DFT results

| compound | space group | functional | ρ × λ (worst axis) [×10⁻¹⁶ Ω m²] |
|---|---|---|---|
| Ba₂CrN₃ | Cmcm | r2SCAN | 91.9 |